crystal	symmetry	case	theory	remark	result	experimental value
MgBr$_2$ (magnesium bromide)	Fm$\bar{3}$m, No. 225	-	HSE06	-	theoretical min. direct gap 3.538 eV	MgBr2 (P-3m1): band gap = 8.2 eV
Pd$_5$Si$_3$ (palladium silicide)	Cmmm, No. 65	-	PET-OMat-S (machine-learned potential)	-	B$_0$ 142 GPa	-
intermetallic MnAu$_5$	Pmmn, No. 59	+2.4% biaxial strain parallel to (100)	SevenNet-0 (machine-learned potential)	-	strain-induced change in total energy 2.477 meV per atom; mean biaxial stress (tension positive) 0.896 GPa	-
Nb3S	Pm-3n	-	r²SCAN	-	cell volume per atom 16.1 Å³/atom	-
intermetallic ZrPd$_6$Bi	P4/mmm, No. 123	-	LDA	doubtful	N(E) within ~0.2 eV of E$_F$ 0.451 states/eV per atom	-
Zn3Se2Te	P31m	-	r²SCAN	-	mass per unit volume 5.413 g/cm³; mean nearest-neighbor separation 2.483 Å; a-axis lattice constant 7.110 Å; c 6.750 Å; ⟨d$_{NN}$⟩ (Zn site, 4-fold coordination) 2.522 Å	-
BAl$_3$Sb$_2$As$_2$	Cmm2, No. 35	-	HSE06	-	theoretical electronic band gap 0.46 eV	-
SnReS$_4$ (tin rhenium sulfide)	C2/m, No. 12	at 6 GPa	r²SCAN+rVV10	doubtful	largest atomic spin magnetic moment 0.000 Bohr magnetons	-
LiMgLa2Rh2Si4	C222	-	HSEsol	-	theoretical electronic band gap 0.00 eV	-
Tm3PbC	Pm-3m	-	PBEsol	-	a-axis lattice constant 4.822 Å; mass per unit volume 10.75 g/cm³; mean nearest-neighbor separation 2.611 Å	-
Pd5Ag2S	I4mm	-	vdW-DF-C09	-	N(E) within ~0.2 eV of E$_F$ 0.426 states/eV per atom	-
Ca$_2$CdPt$_4$Ge$_3$ (calcium cadmium platinum germanide)	P$\bar{4}$m2, No. 115	-	revTPSS	-	E$_f$ -0.69 eV atom⁻¹	-